DFT results

Ta7Mo (P-1), neutral tantalum on the molybdenum site, tantalum-rich, 32 atoms/cell by PBEsol -> E_f 0.08 eV